Calculated properties

PBEsol on rescaled r²SCAN geometries predicts that a free-standing (110) slab, 0.64 nm thick, of cubic AlOs (space group Pm3̄m) (3 atomic layers, 300 K, current along [001]) (remark: not checked against measurements) has a ballistic conductance normalised to width of 10.8 G₀/nm, a specific ballistic conductance G_b/A of 1.32 ×10¹⁵ S/m², an area-normalized ballistic conductance relative to bulk of 1.04 and a bulk-normalized conductivity (CRTA, same τ as bulk) of 0.605.
PBE0-D3(BJ) predicts that the gas-phase reaction MnCp2 + NH3 → MnCp(NH2) + CpH (remark: not checked against measurements; a ground state's spin is unsure) has an entropy of reaction, ΔS_rxn (T = 298 K, P = 1 bar) of 36 J/(mol K).
rev-vdW-DF2 predicts that IrCl3 adsorbed on Si-terminated IrSi(011) (axes b < a < c) precovered with 19.1 Ir per nm² (1.57 nm² cell) (remark: this method missed its lab check on clean surfaces; the surface itself rearranges; an adsorbed state may be short-lived; it may split as it lands) has a surface binding energy of the adsorbate, E_b (negative if bound) of -6.12 eV.
binary-encounter-Bethe (BEB) theory on Hartree-Fock orbitals with an ωB97M-V threshold gives gaseous AlBr3(thf) (name: tribromo(tetrahydrofuran)aluminium) (remark: this method missed its lab check) a maximum total electron-impact ionization cross section of 24.7 Å².
ωB97M-V//ωB97X-D3(BJ) predicts that the gas-phase dissociative ionization e⁻ + CoCp(CO)(thf) → CoCp(thf)⁺ + CO + 2 e⁻ (thf: tetrahydrofuran) (remark: not checked against measurements; a ground state's spin is unsure) has a 0 K thermochemical limit for the reaction of 6.68 eV.
HSE06 on r²SCAN geometries predicts that InAlP₂ (space group P-4m2) in which Be replaces 6.25% of the In atoms (6.8×10²⁰ cm⁻³) (ordered alloy, periodic array of neutral dopants, at the undoped r2SCAN lattice, no spin-orbit coupling) (remark: not checked against measurements) has a doping-induced valence band edge shift (aligned at the host cores) of 0.083 eV, a remaining spectral weight at the top of the valence band of 98 %, a Be character of the VBM of 0.6 %, a change in CBM energy due to doping, with the host atom cores as reference of 0.065 eV, a retained spectral weight at the conduction band minimum (CBM) of 99 % and a Be contribution to the conduction band minimum of 1.0 %.
transition-state theory on r²SCAN+rVV10 gives the reaction Si-N + CH3OH → Si-OCH3 + H-N of one molecule with one Si-N bond in amorphous-phase Si₂N₂O (at one 1.69 Å bond picked as typical, with the attacked Si bonded to 1 O and 3 N, and the leaving N to 3 Si at angles of 90° and 156° to the bond) (remark: not checked against measurements; a learned potential made the glass; other bonds change too; may be several orders of magnitude too high; the attacked bond doesn't fully break; no tunnelling or back reaction) a log10 per-bond rate (s⁻¹, equilibrated with 1 bar of gas, 25 °C) of -52.0.
r²SCAN+rVV10 gives one He atom on suspended monolayer h-BN with a tetravacancy from removing one N and its three nearest neighbours, its 6 edge atoms each passivated by one H (at the transition state for passing through) a pore dilation, mean in-plane movement of the nearest N atoms away from the guest of 0.01 Å.
r²SCAN+rVV10 gives tetragonal SnO (space group P4/nmm) (litharge structure, in tension along [001], other stresses relaxed) an elastic strain energy per atom under a tensile strain of 13.8% of 20.1 meV per atom, an elastic strain energy per atom under a tensile strain of 15% of 22.7 meV per atom, an elastic strain energy per atom under a tensile strain of 17.5% of 27.9 meV per atom and an elastic strain energy per atom under a tensile strain of 20% of 33.0 meV per atom.
RPBE predicts that an individual Sn adatom at the Hf(0001) B-step with triangular microfacets (remark: the same calculation in r2SCAN+rVV10 missed its lab check on barriers; the program warned about an electronic state) has an activation energy for adatom hopping along the foot of the step of 0.262 eV, an energy barrier for an adatom at the upper step edge to hop down to the lower terrace of 0.876 eV and a downhill exchange barrier at the step, from the upper edge of 0.190 eV.
PBEsol on r²SCAN geometries gives manganese diffusion by exchange with a vacancy in tetragonal Al₃Ru₂ (space group I4/mmm) (on Al's site, paired with a vacancy of Al) (remark: not checked against measurements) an E_b(solute–vacancy), with E_b > 0 for attraction of -0.04 eV.
G0W0@ωB97X-D3(BJ)//ωB97X-D3(BJ) predicts that gaseous Mo(C6H6)(CO)3 (name: (benzene)tricarbonylmolybdenum) (remark: not checked against measurements) has a binding energy of occupied level 7 counted down from the HOMO, degenerate levels counted once of 15.0 eV, a binding energy of occupied level 8 counted down from the HOMO, degenerate levels counted once of 15.7 eV, a binding energy of occupied level 9 counted down from the HOMO, degenerate levels counted once of 15.8 eV, a binding energy of occupied level 10 counted down from the HOMO, degenerate levels counted once of 16.8 eV, a binding energy of occupied level 11 counted down from the HOMO, degenerate levels counted once of 17.7 eV and a binding energy of occupied level 12 counted down from the HOMO, degenerate levels counted once of 18.0 eV.
PBEsol on r²SCAN geometries predicts that Os dissolved in trigonal Ta₂C (space group P3̄m1) (rich limits set by the pure elements or spontaneous vacancies, ignoring other compounds) (remark: not checked against measurements; a lower, disordered structure isn't counted; this route is in doubt) has an activation energy for interstitial diffusion at equilibrium under Ta-rich conditions, referenced to the most stable site of 7.94 eV and an activation energy for interstitial diffusion at equilibrium under C-rich conditions, referenced to the most stable site of 8.94 eV.
rev-vdW-DF2 predicts that the reaction SiH2Cl2* → SiHCl2* + H* on Ni/Si-terminated NiSi(111) precovered with 1.7 CH2CHCH2 per nm² (1.16 nm² cell) (remark: this method missed its lab check on clean surfaces' barriers; the saddle is mainly another motion than the bond's breaking) has an intrinsic activation energy of the surface step, from the adsorbed reactant of 0.14 eV, a reverse barrier height, E_b,rev, from products at infinite separation on the surface of 1.44 eV, a transition-state energy referenced to the vapor-phase reactant of -0.28 eV and a transition-state destabilization relative to the clean surface, both energies referenced to the gas (positive = less stable) of -0.06 eV.
HISS predicts that near-interface N_O plus H in an a-SiO₂/a-InGaZnO₄ stack (1.1 Å into the amorphous InGaZnO4 from interface 2) (remark: one site in one model; the passivant doesn't stay bonded at the defect; includes a wider rearrangement of the stack; an unsure charge correction; the same calculation in HSE06 missed its lab check) has a trap energy E_T − E_V for the +6/0 transition, with respect to the a-InGaZnO₄ valence band of 1.96 eV.
LAK on r²SCAN geometries predicts that an In atom (bonded to 6 O; to 5 O without the defect; 3.19 Å from the defect) at interstitial H (charge -1; as a hydroxyl; nearest metals Ga at 2.4 Å, Ga at 2.7 Å, In at 2.7 Å, Ga at 2.8 Å and In at 3.2 Å) in amorphous indium-gallium oxide (1:5 In:Ga) (remark: such values missed their lab check, which had only other elements; a learned potential made the glass; it may ionize in a larger cell; metals trap two of the electrons, and in HSE06 such forms are almost never as stable as charge +1) has a C_Q(¹¹⁵In) of 260 MHz.
r²SCAN gives the (10-11) surface of MoP (space group P-6m2) (WC-type structure, 16.8 Å slab, relaxed in the 1×1 cell, cut between atomic planes 1.75 Å apart, with Mo outermost on one side and P on the other, on the side cut with Mo outermost, for the outermost P atom) (remark: r2SCAN probably overstates the clean faces' magnetism) an atomic displacement along the outward surface normal from the bulk-truncated position of 0.60 Å, a magnitude of the lateral shift from the unrelaxed bulk position of 1.71 Å, a QTAIM atomic charge of -0.70 e, a nearest P–Mo separation of 2.457 Å and an atomic moment μ_at of 0.03 Bohr magnetons.
HSE06 ΔSCF predicts that a Si atom (bonded to 1 P at 2.29 Å and 3 Si at 2.36 to 2.44 Å; bonded to the added P; 1.7 Å into the Si from the interface) at a Si dangling bond (backed by three Si) with P in place of the Si (charge 0; 0.7 Å into the Si from the interface) in a stack of Si(001) with an overlayer of Al₂O₃ (remark: atoms' shifts narrowly missed their lab check; one small model of the interface; the frozen core made Si's shifts 12% too large in test molecules) has a Si 2p core-level shift (CLS) referenced to the same atom in the defect-free cell of 0.54 eV.
GGA-PBEsol predicts that molybdenum impurity at the CSL Σ9 (114)[11̄0] symmetric tilt boundary in fcc iridium (one solute atom per 1.25 nm²) (remark: only its sign in r2SCAN was checked against measurements; the parted cell's thin grains changed as it relaxed) has a Rice-Wang change in cleavage work per impurity atom (negative when embrittling), impurity left in place on cleavage of 0.75 eV.
LAK on r²SCAN geometries predicts that a Ga atom (bonded to 4 O; 3.60 Å from the defect) at an O vacancy with one H 4.8 Å away (charge -1; as H on metal; the missing O was bonded to 1 In and 2 Zn; the metals nearest to the vacant site are In at 1.4 Å, Zn at 2.0 Å, Zn at 2.5 Å, Zn at 3.1 Å and Zn at 3.3 Å) in In-Ga-Zn oxide (amorphous, 1:1:2 metal atomic ratio) (remark: such values missed their lab check; a learned potential made the glass; metals trap two of the electrons, and in HSE06 such forms are almost never as stable as charge +1) has a NQCC C_Q for Ga-71 of 27.0 MHz.
PBE0-D3(BJ)/SMD//B3LYP-D4 with no outer waters and a literature proton hydration energy gives the one-electron reduction of aqueous [WOF₃(OH)(H₂O)]⁻ to [WF₃(OH)₃]²⁻ (remark: the same calculation in ωB97M-V/SMD missed its lab check; the method's mean absolute error on like measurements is 0.38 V) a standard potential E° vs. SHE of -1.63 V.
r²SCAN gives the fluorine-indium pair (F_N–In_Ga) in wurtzite GaN (charge +2) (remark: such values missed their lab check) an initial-state E_B(defective) − E_B(pristine) for N 1s, averaged over 3 atoms 2.6 Å from the defect center of 0.80 eV, a defect-induced change in the 1s binding energy of one nitrogen atom 3.0 Å from the center of the defect (initial-state model, relative to the perfect crystal) of 1.05 eV, an initial-state E_B(defective) − E_B(pristine) for N 1s, averaged over 4 atoms 3.3 Å from the defect center of 0.98 eV, an initial-state E_B(defective) − E_B(pristine) for N 1s, averaged over 2 atoms 3.8 Å from the defect center of 0.93 eV and an initial-state E_B(defective) − E_B(pristine) for N 1s, averaged over 2 atoms 4.0 Å from the defect center of 0.91 eV.
LAK on r²SCAN geometries gives a Ga atom (bonded to 4 O; 3.84 Å from the defect) at an O vacancy (charge +2; the missing O was bonded to 1 In and 2 Ga; nearest metals Ga at 1.7 Å, Ga at 2.0 Å, In at 2.5 Å, Ga at 3.0 Å and Ga at 3.0 Å) in amorphous indium-gallium oxide (1:2 In:Ga) (remark: such values missed their lab check; a learned potential made the glass; the sign means little, as η is near 1) a NQCC C_Q for Ga-71 of 17.6 MHz.
transition-state theory on HSE06-D3(BJ)//r²SCAN+rVV10 predicts that the etch step (*Si)2(*SiH)CF + HF(g) → (*Si)2CHF + *SiHF (HF breaking the C-Si dimer bond; C in place of the reacting Si atom) on Si(100)-(2×1), with one H on each dimer atom (1.18 nm² cell) (remark: r2SCAN+rVV10 missed its lab check on barriers) has a log10 of the forward rate constant (s⁻¹) at 25 °C, starting from the adsorbed reactant of -17.0, a log10 of the forward rate constant (s⁻¹) at 250 °C, starting from the adsorbed reactant of -4.1 and a log10 of the forward rate constant (s⁻¹) at 600 °C, starting from the adsorbed reactant of 2.7.
PBEsol ΔSCF on r²SCAN+rVV10 geometries gives an O atom (in C4H11O3Si; bonded to C and Si; accepting an H bond from O) of the adsorbed product of the step O-Si(OEt)3* + H2O → O-Si(OH)(OEt)2* + EtOH (earlier: Si(OEt)4 binds at O-H and loses OEt as EtOH) on amorphous InGaZnO4 with 6.9 OH per nm² (coverage 0.86 per nm²) (remark: not checked against measurements; one small patch, and a learned potential made the glass; the surface is metastable, as it has a lower form; the product may have lower forms) an O 1s binding energy shift vs. O bound to C and Si in gaseous Si(OEt)4 of -0.85 eV.
r²SCAN+rVV10 predicts that a freestanding (100)-oriented cubic Fm-3m HfO₂ thin film with a thickness of 6 cation layers (with 2 H2O taken up on each face per 25 Å² cell) (remark: not checked against measurements; the film left that phase as it relaxed, and what it became depends on the search; sensitive to the arrangement of H) has a size of the vacuum-level shift from one face to the other of 1.23 eV.
r²SCAN gives near-interface oxygen vacancy in a-La₂O₃/a-HfO₂ (1.5 Å into the amorphous La2O3 from interface 2, at a site bonded to 1 Hf + 2 La) (remark: one site in one model; a lower structure may be missing; the same calculation in HSE06 missed its lab check) an effective correlation energy U_eff at charge state +1 of 0.42 eV.
RPBE gives diffusion of the pair of substitutional Al and a vacancy on Ta sites along the (10-13) twin boundary in WC-type TaN (remark: not checked against measurements; not relaxed in its magnetic state) a ΔE_seg (reference: same defect in bulk TaN, negative = segregation favored) of -2.46 eV.
HSE06 on r²SCAN geometries predicts that a Zn atom (bonded to 5 O; 3.65 Å from the defect) at an O vacancy (charge +2; the missing O was bonded to 4 In; nearest metals In at 2.3 Å, In at 2.4 Å, In at 2.5 Å, In at 2.6 Å and Ga at 3.5 Å) in In-Ga-Zn oxide (amorphous, 3:1:2 metal atomic ratio) (remark: such values missed their lab check; a learned potential made the glass) has a nuclear quadrupole coupling constant C_Q of ⁶⁷Zn of 18.7 MHz.
rev-vdW-DF2 gives an ordered monolayer of the alcohol C10H5F17O (R-OH → RO* + H*, R = 1H,1H,2H,2H-perfluorodecyl, H* on a surface anion) on bare α-Al2O3(1-102) (2.05 molecules per nm², 1 per cell) (remark: this kind of calculation missed its lab check) a monolayer height, measured from the uncoated surface's highest atom to the molecules' highest atom with H omitted of 9.3 Å.
r²SCAN with HSE06 band edges predicts that hafnium incorporated on the lead sublattice in orthorhombic ZrPbO₃ (on the 4g site with 4 O neighbours at a mean 2.50 Å, in the growth that favours it most, with chemical potentials relative to the elements of -6.42 eV for Hf and 0 eV for Pb) (remark: not checked against measurements) has a formation energy (charge +2, Fermi level at VBM) of -2.38 eV, a formation energy (charge 0, Fermi level at VBM) of 4.09 eV and a defect formation energy with E_F halfway between the VBM and CBM of 1.47 eV.
LAK on r²SCAN geometries predicts that GaAs (F-43m) with Sc on 3.12% of the Ga sites (6.9×10²⁰ cm⁻³) (periodic array of neutral dopants, at the undoped r2SCAN lattice, no spin-orbit coupling) (remark: not checked against measurements) has a ratio of free-carrier concentration in the host bands to dopant concentration of 0.00.